formula	symmetry	functional	r2SCAN band gap with spin-orbit coupling [eV]
YBiCu2O2S2	P4mm	r²SCAN with spin–orbit coupling	0.84
C$_3$H$_{10}$Cd$_2$N$_2$Se$_2$	Cmc2$_1$, no. 36	r²SCAN with spin–orbit coupling	2.72
Ag$_3$AlS$_3$	P2$_1$/c, no. 14	r²SCAN with spin–orbit coupling	0.86
C$_5$H$_6$F$_6$O$_2$	P1, no. 1	r²SCAN with spin–orbit coupling	6.36
RbInBr$_6$	P1, no. 1	r²SCAN with spin–orbit coupling	2.37
C$_{12}$H$_{13}$F$_3$N$_2$O$_5$	P1, no. 1	r²SCAN with spin–orbit coupling	2.62
Rb$_2$NbSBr$_5$	I4mm, no. 107	r²SCAN with spin–orbit coupling	1.34
half-Heusler LiAlSn	-	r²SCAN with spin–orbit coupling	0.16